PtNi3 (#47), +0.8% uniaxial strain along [010] / LDA / net moment: 0.5 μB/atom; vs expt.: unstrained Ni0.75Pt0.25 (alloy): saturation moment per atom = 0.44 μB
WVS2Se2 (#156), on the lattice of WMoS2Se2 / TPSS / net moment: 0.1 μB/atom
Fe4Ni (#69) / LDA / net moment: 1.9 μB/atom; vs expt.: Fe0.8Ni0.2 (alloy): saturation moment per atom = 2.22 μB
CdCl2-type NiCl2 (R-3m), at 1.5 GPa / GGA-PBEsol / net moment: 0.7 μB/atom
MnPTe3 (#12), -3% biaxial strain in the (001) plane / LDA / net moment: 0.0 μB/atom
Ba3YFeO6 (#167) / PBE+U / net moment: 0.5 μB/atom
rhombohedral BiFeO3 (#161) / WC (remark: not the ground state) / net moment: 0.9 μB/atom; vs expt.: BiFeO3 (perovskite): saturation moment per atom = 0.01 μB (in a saturating field, 5 K, weak ferromagnetism of canted antiferromagnet, epitaxial film, SQUID magnetometry)
CuGaO2 (#156) / revPBE / net moment: 0.0 μB/atom
O'3-NaNiO2 (#12), -3.6% biaxial strain in the (001) plane / r²SCAN / net moment: 0.2 μB/atom
Gd2ZnPtO6 (#14) / PBE+U / net moment: 1.4 μB/atom
RbTiSSe (#25), on the lattice of KTiSSe / HSE / net moment: 0.2 μB/atom
MnTe (#194) / PBE+rVV10L / net moment: 0.0 μB/atom
Mn2CoNiP2 (#31), +4.5% biaxial strain in the (001) plane / GGA-PBEsol / net moment: 0.9 μB/atom
K2AgFeF6 (#225), +2% uniaxial strain along [111], other dimensions held / PBE+U (remark: not the ground state) / net moment: 0.5 μB/atom
BaVS3 (#194) / r²SCAN / net moment: 0.2 μB/atom
CoNiCu (#156) / GGA-PBE / net moment: 0.7 μB/atom
CoAg (#156), -1.5% biaxial strain in the (0001) plane, other dimensions held / GGA-PBEsol / net moment: 0.8 μB/atom
AuBiCr2O6 (#25) / GGA-PBE / net moment: 0.4 μB/atom
Hf2CoNi3Si4 (C222) / GGA-PBEsol / net moment: 0.1 μB/atom
LaMnGa2 (#123), +1.2% biaxial strain in the (001) plane / GGA-PBEsol / net moment: 0.8 μB/atom
NiPd (#187) / GGA-PBE / net moment: 0.5 μB/atom
Y4Mn3ZnO12 (#2) / r²SCAN / net moment: 0.6 μB/atom
Co5Ge2Si3 (P4/mmm), +1% biaxial strain in the (001) plane / GGA-PBE / net moment: 0.3 μB/atom
MnFeCo6Si8 (#146) / GGA-PBEsol / net moment: 0.1 μB/atom